crystal & symmetry & functional & remark & energy of formation [eV/atom] \\
\hline
Sn$_{2}$Ag$_{3}$Cu$_{3}$ & Pm, monoclinic & PBE+D3 & doubtful: it includes the strain energy of another functional's geometry & 0.07 \\